We ran SG4 on monoclinic Bi₂NbO₈Ta (space group C2) (remark: doubtful: it includes the strain energy of another functional's geometry) and found that its E_mix (ref. BiNbO₄ and BiTaO₄, both C2/c) is 0.522 meV atom⁻¹.